Simulation summary

MACE-MPA-0 (machine-learned potential) gives MnFe2CuN in P4/mmm an E_form of -0.1 eV/atom.

DFT (PBEsol) gives BaGa3Pd in I4mm an E_form of -0.6 eV/atom.

MACE-MPA-0 (machine-learned potential) gives Al4InLa2Sn3 in Amm2 an E_form of -0.2 eV/atom.

MACE-MPA-0 (machine-learned potential) gives Ag2AuNi5 in Fmm2 an E_form of 0.2 eV/atom.